| Compound | Space group | System | Functional | Frequency below which heat is carried in 100 nm grains (50%) [cm-1] | Frequency below which heat is carried in 100 nm grains (90%) [cm-1] |
|---|---|---|---|---|---|
| ScWF6 | R-3 | at 300 K | r2SCAN+U | 59 | 180 |
| PtP2O6 | Pmna | at 600 K | r²SCAN | 80 | 223 |